Calculated properties

DFT-PBEsol gives trigonal AlIn₂P₂As (P3m1, No. 156) a minimum optical phonon frequency ω_min at the Γ point (imaginary modes negative) of 44.00 1/cm.

DFT (r2SCAN) gives hexagonal Ta5Si3 (P63/mcm) (remark: doubtful: it includes the strain energy of another functional's geometry) a ΔE relative to Fmmm of 125.9 meV atom⁻¹.

GFN1-xTB (tight binding) predicts that trigonal Si₅C₄Ge (P3m1, No. 156) has a density of states within about 0.2 eV of the Fermi energy of 0.188 states/eV per atom.

rev-vdW-DF2 gives rhombohedral BiSnSbSe₄ (R3m, No. 160) an a-axis length of 4.140 Å, a lattice parameter c of 39.59 Å, a ρ of 6.488 g cm⁻³ and a mean distance to the closest neighbouring atom of 2.871 Å.

DFT-PBEsol gives Zr2NiZnGe2 (Immm) a cell volume per atom of 16.0 Å³ per atom.

DFT (r2SCAN) gives high quartz (SiO₂) (remark: doubtful: it includes the strain energy of another functional's geometry) a ΔE relative to P3221 of 9.64 meV atom⁻¹.

DFT-PBE gives HfZrO4 (P-4m2) (-1.6% uniaxial strain along [110]) a mean ε_trans of 0.362 %.

DFT-PBE predicts that hexagonal Cs₆S₂ICl (P6̄m2, No. 187) has a cell volume per atom of 54.3 Å³ per atom.

hybrid DFT (HSE06) gives a two-dimensional crystal of PtSe₂ (-2.4% in-plane uniaxial strain perpendicular to the shortest lattice vector) an IP of 5.97 eV.

DFT-PBEsol predicts that SnWO5 (Pmn21) (+3% uniaxial strain along [100], other dimensions held) has a theoretical energy gap of 0.70 eV.

r2SCANh gives tetragonal MnMgTe₂ (P4̄m2, No. 115) (ε_[001] = +1.2%, uniaxial) a theoretical energy gap of 3.37 eV.

DFT (r2SCAN) predicts that GeScSbSe2Te2 (I-4m2) (-1.2% uniaxial strain along [001]) has a cell volume per atom of 27.8 Å³ per atom.

SCAN predicts that orthorhombic NbVTaCN₂ (Amm2, No. 38) (-1.5% (010) biaxial strain) has a density of states within about 0.4 eV of the Fermi energy of 0.297 states/eV per atom.

DFT (r2SCAN) gives tetragonal Zr₂N (P4₂/mnm, No. 136) (ε_[001] = +2.4%, uniaxial) an a-axis length of 5.386 Å, a lattice parameter c of 3.383 Å, a ρ of 6.647 g cm⁻³, a mean distance to the closest neighbouring atom of 2.255 Å, a shortest N–neighbor distance in the first coordination shell of 2.255 Å and a maximum first-shell bond length around nitrogen of 2.297 Å.

HSE06+D3(BJ) gives a two-dimensional crystal of CuLiBr₂ (uniaxially strained in-plane by +1%, normal to a shortest lattice vector, remaining dimensions unchanged) a theoretical energy gap of 4.04 eV.

DFT-PBEsol gives trigonal HgZn₂S₂Se (P3m1, No. 156) (remark: without LO-TO splitting) a highest optical phonon frequency at Γ of 313 1/cm.